Computed values

compound; symmetry; system; functional; result
Sc₂Zr₄GeSe₁₂; C2/m; -; r2SCAN meta-GGA; volume 26 Å^3/atom
BaMgCdTe3; Cmcm; neutral Cd vacancy, Cd-rich; r2SCAN meta-GGA; formation enthalpy 1.6 eV
Sc₃Sn₄N₂; P3̄m1; spin-paired calculation; r²SCAN+rVV10; formation energy -1.1 eV/atom
W2O3(PO4)2; P21/c; -; r²SCAN+U; "ρ_calc 5.27 g/cm³; formation energy ΔE_cp relative to the most competing phases 21 meV/atom"
Sr5CdIr4O18; C2; -; HSE06 hybrid DFT; calculated direct band gap 2.24 eV
Na₂TcO₄F; I4₁/amd; -; r2SCAN meta-GGA; "ρ_calc 2.92 g/cm³; formation energy ΔE_cp relative to the most competing phases 42 meV/atom; cohesive energy 4.61 eV/atom"
TaNb6PdSe; P4/nmm; -; rev-vdW-DF2; volume 18 Å^3/atom
La₃CuSnSe₇; P6₃; -; an optimally tuned hybrid (PBE-based, with a spin-orbit correction); calculated smallest vertical gap minus fundamental gap at the optimally tuned hybrid level 0.08 eV
VTc2Ga; Fm-3m; -; r²SCAN+rVV10; "ρ_calc 9.60 g/cm³; cohesive energy 5.63 eV/atom; DOS at E_F 0.852 per eV per atom"
Ti₂SiO₅; I4₁/amd; -; r²SCAN+U; formation energy -3.2 eV/atom
TlPaO₃; Pm3̄m; (100) surface; r²SCAN+rVV10; IP 5.6 eV
Mg3ZnO4; Pm-3m; -; DD-r²SCANH with spin-orbit coupling; lowest direct band-to-band transition energy minus band gap in DD-r2SCANH 1.07 eV
Mn2Fe7Si3; P3m1; -; r2SCAN meta-GGA; "ρ_calc 7.20 g/cm³; formation energy ΔE_cp relative to the most competing phases 59 meV/atom; cohesive energy 4.62 eV/atom; DOS at E_F 0.54 per eV per atom"
ZrSn₂O₆; P3̄1m; -; r2SCAN meta-GGA; "ρ_calc 6.41 g/cm³; formation energy ΔE_cp relative to the most competing phases 99 meV/atom; cohesive energy 5.64 eV/atom"
Ba₄AgMo₅O₂₀; P1̄; element: O; r²SCAN+U; E_f(V_O) at the surface -0.11 eV
Tl₃AsTe₃; P2₁3; -; HSE06 hybrid DFT; calculated direct band gap 1.14 eV